Simulation summary

crystal	space group	functional	σa/τ (undoped, 900 K) [×10¹⁸ per Ω m s]	relaxation-time-normalized electrical conductivity of the undoped crystal parallel to the c axis at 900 K [×10¹⁸ per Ω m s]
Ga3AlP4	#121	r2SCAN+SOC	0.00014	0.00014